| crystal | system | method | remark | isotropic ¹⁷⁷Hf hyperfine coupling a [MHz] | axial ¹⁷⁷Hf hyperfine coupling b (A∥ = a + 2b) [MHz] |
|---|---|---|---|---|---|
| monoclinic HfO2 | Li_i–La_Hf pair, charge +2, spin 1, about C1 symmetry, nucleus: Hf with 7 O at 2.01 to 2.38 Å and 1 Li at 2.78 Å, 3.96 Å from the atom with the most spin | r2SCAN on HSE06 geometries | the isotropic part lacks core polarization | -11.2 | 0.53 |